Formula; System; Method; Remark; Quadrupole coupling C_Q of ¹⁷O [MHz]
reduced-density amorphous InGaZnO4 (ρ = 5.24 g cm⁻³); O atom (bonded to 2 In and 2 Zn at 1.97 to 2.29 Å), non-defective cell, melt-quench realization 5; r²SCAN with semicore states; "such values missed their lab check; a learned potential made the glass"; -1.85